First-principles data

With RPBE on r2SCAN geometries, we obtain for dissolved Ag in trigonal W2C (P-31m) (rich limits from the elemental reference phases or the onset of spontaneous vacancy formation, neglecting secondary compound phases) (remark: the same calculation in r2SCAN missed its lab check) an equilibrium activation energy for diffusion by the W vacancy mechanism, relative to its most stable site (W-rich limit) of 4.23 eV and a Q (V_W mechanism, equilibrium, C-rich, from the most stable site) of 4.18 eV.